monoclinic SnSi<sub>7</sub>C<sub>2</sub> in No. 8, biaxially strained by +1.6% in the (001) plane by GFN1-xTB (tight binding) (remark: doubtful: so small a gap may close between the k-points) => theoretical band gap 0.0 eV